Computed values

* monoclinic Ge3N8Si3 (space group #6): PBEsol smallest first-neighbour distance of silicon 1.725 Å, maximum first-shell Si–neighbour separation r_max 1.770 Å
* monoclinic Al2GeSiY2 (space group #12): PBE smallest first-neighbour distance of silicon 2.666 Å, maximum first-shell Si–neighbour separation r_max 3.027 Å
* monoclinic GeSi2Sn (space group #8): PBEsol smallest first-neighbour distance of silicon 2.334 Å, maximum first-shell Si–neighbour separation r_max 2.595 Å
* monoclinic magnesium metasilicate (space group #12): PBEsol smallest first-neighbour distance of silicon 1.624 Å, maximum first-shell Si–neighbour separation r_max 1.624 Å